monoclinic Cd5ZnSe3Te3 (Cm) by Stillinger-Weber (force field) -> volume 29.8 Å³ per atom
hexagonal NbB2 by BLYP -> density of states within about 0.4 eV of the Fermi level 0.337 states/eV per atom
Ti2CN (P4/mmm), neutral C vacancy, 32-atom cell, from the pure elements by WC (remark: doubtful: it includes the strain energy of another functional's geometry) -> defect formation energy 0.92 eV
NaLi3S6 (Cm) by PBEsol (remark: doubtful: the cell and its end members may not have kept one structure) -> energy of mixing from Na2S3 and Li2S3 in the Cmc21 structure 3.722 meV/atom